With B3LYP-D4/C-PCM, we obtain for the aqueous cleavage of the Ga-O bond of Ga(OH)2(H2O)-OZn(OH)(H2O)2 (a cluster model of an oxide of In, Ga, Zn or Sn, such as IGZO or ITO) by H2O2 (keeping its O-O bond) (1 M etchant, 3 more waters treated explicitly, bond from the metal to the incoming group forms first) (remark: this method missed its lab check; the metal has fewer neighbors than in many solids, so may react far more easily than its film; the metal may hold too few waters; ωB97M-V's barriers on metals are below measured ones; forms with a further bridge, which can be much lower, were left out) a Gibbs energy rise at 25 °C (between the two points that set ωB97M-V's barrier) of 57.3 kJ/mol.
Calculations on the wet-etch reaction in which HF in water breaks the Si-Si bond of silicon modeled as a Si(SiH3)2(OH)-SiH3 cluster (associative attack at 1 molar etchant, with 3 more water molecules included explicitly) with B3LYP-D4/C-PCM (remark: this method missed its lab check) yield a Gibbs energy rise at 25 °C (between the two points that set ωB97M-V's barrier) of 108.8 kJ/mol.
With B3LYP-D4/C-PCM, we obtain for the breaking of the Ge-Si bond in a cluster model of SiGe, GeH(GeH3)(SiH3)-SiH3, on reaction with HF in the aqueous phase (1 M etchant, +3 explicit H2O, direct reaction, no adduct formed) (remark: this method missed its lab check; ωB97M-V's barriers for Ge and SiGe are far above those from measured etch rates) a Gibbs energy rise at 25 °C (between the two points that set ωB97M-V's barrier) of 186.8 kJ/mol.
With B3LYP-D4/C-PCM, we obtain for the H3PO4-induced splitting of the Si–N bond in a water-solvated silicon nitride cluster (Si(NH2)2F-NHSiH3) (associative attack at 1 molar etchant, with 6 more water molecules included explicitly) (remark: this method missed its lab check; probably overstates the barrier, as another protonated group would leave first; ωB97M-V's Si-N barriers are far below those from measured etch rates) a Gibbs energy rise at 25 °C (between the two points that set ωB97M-V's barrier) of 34.5 kJ/mol.
Calculations on the aqueous cleavage of the Si-Cl bond of Si(SiH3)3-Cl (a cluster model of silicon after a halogen's etch) by water (helped by F⁻) (1 M etchant, +3 explicit H2O, direct reaction, no adduct formed) with B3LYP-D4/C-PCM (remark: this method missed its lab check; rough, as its top isn't a saddle) yield a Gibbs energy rise at 25 °C (between the two points that set ωB97M-V's barrier) of 45.9 kJ/mol.
With B3LYP-D4/C-PCM, we obtain for Si–O bond cleavage by aqueous OH⁻ in the low-k organosilicate cluster model Si(CH3)2(OH)-OSi(OH)3 (associative attack at 1 molar etchant, with 3 more water molecules included explicitly) (remark: this method missed its lab check) a Gibbs energy rise at 25 °C (between the two points that set ωB97M-V's barrier) of 96.2 kJ/mol.
Calculations on the aqueous cleavage of the Ti-N bond of Ti(NH2)3-NHTi(NH2)3 (a cluster model of a nitrogen-rich nitride of Ti) by acid hydrolysis with H3O⁺ (hydrolytic pathway, 1 M etchant, 3 added explicit waters) with B3LYP-D4/C-PCM (remark: this method missed its lab check; the metal has fewer neighbors than in many solids, so may react far more easily than its film; the metal may hold too few waters; ωB97M-V's barriers on metals are below measured ones; forms with a further bridge, which can be much lower, were left out) yield a Gibbs energy rise at 25 °C (between the two points that set ωB97M-V's barrier) of 32.1 kJ/mol.
Calculations on the aqueous cleavage of the Si-N bond of Si(NH2)3-NH2 (a cluster model of silicon nitride) by HO2⁻ (keeping its O-O bond) (associative attack at 1 molar etchant, with 3 more water molecules included explicitly) with B3LYP-D4/C-PCM (remark: this method missed its lab check; ωB97M-V's Si-N barriers are far below those from measured etch rates) yield a Gibbs energy rise at 25 °C (between the two points that set ωB97M-V's barrier) of 54.3 kJ/mol.
Calculations on the aqueous cleavage of the Si-O bond of Si(OH)3-OH by NH2OH (by its O) (associative attack at 1 molar etchant, with 3 more water molecules included explicitly) with B3LYP-D4/C-PCM (remark: this method missed its lab check) yield a Gibbs energy rise at 25 °C (between the two points that set ωB97M-V's barrier) of 79.8 kJ/mol.
Calculations on the aqueous cleavage of the Si-C bond of Si(OH)3-CH2SiH3 (a cluster model of SiC or SiCO) by HF with H3O⁺ (3 further explicit waters, etchant at 1 mol/L, its parts already together, dissociative path) with B3LYP-D4/C-PCM (remark: this method missed its lab check) yield a Gibbs energy rise at 25 °C (between the two points that set ωB97M-V's barrier) of 149.3 kJ/mol.
With B3LYP-D4/C-PCM, we obtain for the aqueous cleavage of the Si-O bond of Si(OSi(OH)3)F2-OSi(OH)3 (a cluster model of SiO2) by water (3 additional explicit water molecules, pure water, associative mechanism) (remark: this method missed its lab check) a Gibbs energy rise at 25 °C (between the two points that set ωB97M-V's barrier) of 29.7 kJ/mol.
With B3LYP-D4/C-PCM, we obtain for the aqueous cleavage of the Si-O bond of Si(OH)-O at a corner of the prism Si6O9, on the edge between its two triangles, whose other corners bear H (a cluster model of SiO2) by water (helped by H3PO4) (associative attack at 1 molar etchant, with 3 more water molecules included explicitly) (remark: this method missed its lab check) a Gibbs energy rise at 25 °C (between the two points that set ωB97M-V's barrier) of 88.6 kJ/mol.
With B3LYP-D4/C-PCM, we obtain for the aqueous cleavage of the Si-O bond of Si((CH2)3NH2)(OH)2-OSiH3 (a cluster model of a low-k film or a silane's monolayer) by water (3 additional explicit water molecules, pure water, associative mechanism) (remark: this method missed its lab check) a Gibbs energy rise at 25 °C (between the two points that set ωB97M-V's barrier) of 74.0 kJ/mol.
Calculations on the breaking of the Al-Sb bond in a cluster model of AlSb, Al(OH)2(H2O)-SbH2, on reaction with HF in the aqueous phase (1 M etchant, 3 more waters treated explicitly, bond from the metal to the incoming group forms first) with B3LYP-D4/C-PCM (remark: this method missed its lab check; the metal has fewer neighbors than in many solids, so may react far more easily than its film; the metal may hold too few waters; ωB97M-V's barriers on metals are below measured ones) yield a Gibbs energy rise at 25 °C (between the two points that set ωB97M-V's barrier) of 48.2 kJ/mol.
Calculations on the aqueous oxidation of the Si-Si bond of SiH(OH)-Si on an edge of a ten-atom cage cut from silicon and capped with H, as on a (100) face (a cluster model of silicon) by peracetic acid (stepwise oxidation mechanism, 3 additional explicit waters, etchant concentration 1 mol/L) with B3LYP-D4/C-PCM (remark: this method missed its lab check; a lower path may exist) yield a Gibbs energy rise at 25 °C (between the two points that set ωB97M-V's barrier) of 66.8 kJ/mol.
With B3LYP-D4/C-PCM, we obtain for the hydrolytic cleavage of the Si-C bond in aqueous SiF3-CH3 (a cluster representing a low-k OSG dielectric) (no further explicit waters, etchant at 1 mol/L, direct path with no adduct) (remark: this method missed its lab check) a Gibbs energy rise at 25 °C (between the two points that set ωB97M-V's barrier) of 206.1 kJ/mol.
With B3LYP-D4/C-PCM, we obtain for the H3PO4-promoted aqueous-phase hydrolysis of the Si-O linkage in the Si(OSiH3)(OH)F-OSiH3 cluster representing SiO2 (associative attack at 1 molar etchant, with 3 more water molecules included explicitly) (remark: this method missed its lab check) a Gibbs energy rise at 25 °C (between the two points that set ωB97M-V's barrier) of 59.0 kJ/mol.
Calculations on the aqueous cleavage of the Si-O bond of SiF3-OB(OH)2 (a cluster model of borosilicate glass) by water (3 further explicit waters, in pure water, associative path) with B3LYP-D4/C-PCM (remark: this method missed its lab check) yield a Gibbs energy rise at 25 °C (between the two points that set ωB97M-V's barrier) of 23.4 kJ/mol.
Calculations on the aqueous cleavage of the Si-O bond of Si(CH(CH3)2)(OH)2-OSiH3 (a cluster model of a low-k film or a silane's monolayer) by OH⁻ (associative attack at 1 molar etchant, with 3 more water molecules included explicitly) with B3LYP-D4/C-PCM (remark: this method missed its lab check) yield a Gibbs energy rise at 25 °C (between the two points that set ωB97M-V's barrier) of 71.7 kJ/mol.
Calculations on the Si-N cleavage reaction in silicon nitride wet etching by aqueous OH⁻ (model cluster Si(OH)3-N(SiH3)2) (associative attack at 1 molar etchant, with 3 more water molecules included explicitly) with B3LYP-D4/C-PCM (remark: this method missed its lab check; ωB97M-V's Si-N barriers are far below those from measured etch rates) yield a Gibbs energy rise at 25 °C (between the two points that set ωB97M-V's barrier) of 89.1 kJ/mol.
With B3LYP-D4/C-PCM, we obtain for the aqueous oxidation of the Si-Si bond of Si(BH3⁻)(SiH3)(OH)-SiH3 (a cluster model of silicon with boron) by HO2⁻ (3 further explicit waters, etchant at 1 mol/L, multistep oxidation) (remark: this method missed its lab check; continuum solvation is poor at so high a charge) a Gibbs energy rise at 25 °C (between the two points that set ωB97M-V's barrier) of 62.5 kJ/mol.
With B3LYP-D4/C-PCM, we obtain for the aqueous cleavage of the Zn-O bond of Zn(OH)(H2O)2-OZn(OH)(H2O)2 (a cluster model of an oxide of In, Ga, Zn or Sn, such as IGZO or ITO) by NH2OH (by its O) (1 M etchant, 3 more waters treated explicitly, bond from the metal to the incoming group forms first) (remark: this method missed its lab check; the metal has fewer neighbors than in many solids, so may react far more easily than its film; the metal may hold too few waters; ωB97M-V's barriers on metals are below measured ones; forms with a further bridge, which can be much lower, were left out) a Gibbs energy rise at 25 °C (between the two points that set ωB97M-V's barrier) of 47.0 kJ/mol.
With B3LYP-D4/C-PCM, we obtain for the wet-chemical oxidation of the Si-H bond in a SiH(SiH3)2-H cluster representing silicon by aqueous HO2⁻ (stepwise oxidation mechanism, 3 additional explicit waters, etchant concentration 1 mol/L) (remark: this method missed its lab check) a Gibbs energy rise at 25 °C (between the two points that set ωB97M-V's barrier) of 82.4 kJ/mol.
Calculations on hydrolysis of the Si–O bond in the SiO2 cluster model SiF3-OSiF3 by H2O in aqueous solution (3 additional explicit water molecules, pure water, associative mechanism) with B3LYP-D4/C-PCM (remark: this method missed its lab check) yield a Gibbs energy rise at 25 °C (between the two points that set ωB97M-V's barrier) of 22.8 kJ/mol.
With B3LYP-D4/C-PCM, we obtain for the breaking of the Si-C bond in a cluster model of SiC or SiCO, Si(OH)3-CH2SiH3, through acid hydrolysis with H3O⁺ in water (no further explicit waters, etchant at 1 mol/L, direct path with no adduct) (remark: this method missed its lab check; with so few waters the separated reactants lie too high, so the etchant seems too reactive) a Gibbs energy rise at 25 °C (between the two points that set ωB97M-V's barrier) of 130.6 kJ/mol.
Calculations on the aqueous cleavage of the Si-O bond of SiF2-O in the ring SiF2O(SiH2O)2 (a cluster model of strained SiO2) by HF with H3O⁺ (associative route in 1 M pre-associated etchant with 3 extra explicit solvent waters) with B3LYP-D4/C-PCM (remark: this method missed its lab check) yield a Gibbs energy rise at 25 °C (between the two points that set ωB97M-V's barrier) of 58.6 kJ/mol.
With B3LYP-D4/C-PCM, we obtain for the cleavage of the Si–Ge bond by aqueous OH⁻ in the SiH2F-GeH3 cluster model of SiGe (associative attack at 1 molar etchant, with 3 more water molecules included explicitly) (remark: this method missed its lab check; rough, as its top isn't a saddle; ωB97M-V's barriers for Ge and SiGe are far above those from measured etch rates) a Gibbs energy rise at 25 °C (between the two points that set ωB97M-V's barrier) of 35.9 kJ/mol.
With B3LYP-D4/C-PCM, we obtain for the aqueous cleavage of the Si-Si bond of Si(SiH3)2F-SiH3 (a cluster model of silicon) by F⁻ (3 further explicit waters, etchant at 1 mol/L, associative path) (remark: this method missed its lab check) a Gibbs energy rise at 25 °C (between the two points that set ωB97M-V's barrier) of 100.3 kJ/mol.
With B3LYP-D4/C-PCM, we obtain for the aqueous cleavage of the Si-N bond of SiF-NH at a corner of the cage Si4(NH)6, whose other corners bear H (a cluster model of silicon nitride) by F⁻ (3 further explicit waters, etchant at 1 mol/L, associative path) (remark: this method missed its lab check; ωB97M-V's Si-N barriers are far below those from measured etch rates) a Gibbs energy rise at 25 °C (between the two points that set ωB97M-V's barrier) of 52.5 kJ/mol.
With B3LYP-D4/C-PCM, we obtain for the reaction of the HF2⁻ ion with Si(GeH3)(SiH3)(OH)-H (a cluster model of SiGe) in water that breaks the Si-H bond (associative attack at 1 molar etchant, with 3 more water molecules included explicitly) (remark: this method missed its lab check) a Gibbs energy rise at 25 °C (between the two points that set ωB97M-V's barrier) of 69.5 kJ/mol.
Calculations on Si–O bond cleavage in the silicon oxynitride cluster model Si(NHSiH3)2(OH)-OSiH3 by HF in aqueous solution (associative attack at 1 molar etchant, with 3 more water molecules included explicitly) with B3LYP-D4/C-PCM (remark: this method missed its lab check) yield a Gibbs energy rise at 25 °C (between the two points that set ωB97M-V's barrier) of 61.1 kJ/mol.
With B3LYP-D4/C-PCM, we obtain for the aqueous cleavage of the B-F bond of [B(OH)F2-F]⁻ by water (3 further explicit waters, in pure water, dissociative path) (remark: this method missed its lab check; rough, as its top isn't a saddle) a Gibbs energy rise at 25 °C (between the two points that set ωB97M-V's barrier) of 80.8 kJ/mol.